Calculated properties

r2SCAN predicts that Zn4CdSe2Te3 (space group R3m, #160) (cell parameters taken from CdZn4S2Te3) has a mean nearest-neighbour distance of 2.510 angstrom and a mean bond length between the Se site and its 4 nearest neighbours of 2.520 angstrom.
r2SCAN predicts that ZrHfMo (space group I4mm) (on the lattice of ZrNbMo) has a mean nearest-neighbour distance of 2.796 angstrom and a mean bond length between the Hf site and its 13 nearest neighbours of 3.066 angstrom.
r2SCAN predicts that SnAl2ZnN4 (space group I-4, #82) (cell parameters taken from ZnGa2SnN4) has a mean nearest-neighbour distance of 1.961 angstrom and a mean bond length between the Al site and its 4 nearest neighbours of 1.920 angstrom.
r2SCAN+rVV10 predicts that ordered W0.75Mo0.25Se2 (space group P-6m2, #187) (+2.4% equibiaxial strain in (0001), other strain components zero) has a mean nearest-neighbour distance of 2.548 angstrom, a shortest Se–X distance (X in the first shell) of 2.545 angstrom and a longest Se–neighbour distance in the first coordination sphere of 2.549 angstrom.
r2SCAN predicts that ZnAu2Ti (space group I4/mmm, #139) (cell parameters taken from TiPd2Zn) has a mean nearest-neighbour distance of 2.714 angstrom and a mean bond length between the Au site and its 12 nearest neighbours of 2.741 angstrom.
PBEsol predicts that AlGaNAs (space group R3m, #160) (sheared by +3.6% between the [0001] and [11-20] axes) has a mean nearest-neighbour distance of 2.081 angstrom, a shortest Ga–X distance (X in the first shell) of 1.973 angstrom and a longest Ga–neighbour distance in the first coordination sphere of 1.973 angstrom.
r2SCAN predicts that YAl2Ga2N5 (space group R3m) (on the lattice of ScAl2Ga2N5) has a mean nearest-neighbour distance of 1.909 angstrom and a mean bond length between the Y site and its 4 nearest neighbours of 2.144 angstrom.
PBEsol gives Zn5CdSSe5 (space group Cm, #8) (sheared by +1.2% between the [001] and [010] axes) a mean nearest-neighbour distance of 2.414 angstrom, a shortest S–X distance (X in the first shell) of 2.317 angstrom and a longest S–neighbour distance in the first coordination sphere of 2.367 angstrom.
PBEsol predicts that ordered Sn0.1Si0.9 (space group I-4, #82) (cell parameters taken from GeSi9) has a mean nearest-neighbour distance of 2.341 angstrom and a mean bond length between the Sn site and its 4 nearest neighbours of 2.535 angstrom.
r2SCAN predicts that ZnMg2O3 (space group Immm, #71) (sheared by +1.2% between the [010] and [100] axes) has a mean nearest-neighbour distance of 2.096 angstrom, a shortest O–X distance (X in the first shell) of 2.089 angstrom and a longest O–neighbour distance in the first coordination sphere of 2.141 angstrom.
HSE06 gives GaCd2LiS4 (space group I-42m, #121) (+3% equibiaxial strain in (001), other strain components zero) a mean nearest-neighbour distance of 2.413 angstrom and a longest S–neighbour distance in the first coordination sphere of 2.581 angstrom.
r2SCAN gives BeO (space group P42/mnm) (+4.5% biaxial strain in the (110) plane, other dimensions held) a mean nearest-neighbour distance of 1.673 angstrom, a shortest Be–X distance (X in the first shell) of 1.661 angstrom and a longest Be–neighbour distance in the first coordination sphere of 1.712 angstrom.
r2SCAN gives AuZr2As4 (space group P-4m2, #115) (cell parameters taken from Zr2CuAs4) a mean nearest-neighbour distance of 2.638 angstrom and a mean bond length between the Au site and its 4 nearest neighbours of 2.522 angstrom.
r2SCAN gives CrTa3 (space group P4/mmm, #123) (cell parameters taken from Ta3W) a mean nearest-neighbour distance of 2.830 angstrom and a mean bond length between the Cr site and its 8 nearest neighbours of 2.830 angstrom.
r2SCAN predicts that ZnCs4P2 (space group R-3m, #166) (+1.6% equibiaxial strain in (0001), other strain components zero) has a mean nearest-neighbour distance of 3.028 angstrom, a shortest Cs–X distance (X in the first shell) of 3.536 angstrom and a longest Cs–neighbour distance in the first coordination sphere of 3.821 angstrom.
HSE06 gives AlIn4CuS8 (space group P-42m, #111) (cell parameters taken from CuIn4AlSe8) a mean nearest-neighbour distance of 2.389 angstrom and a mean bond length between the S site and its 3 nearest neighbours of 2.472 angstrom.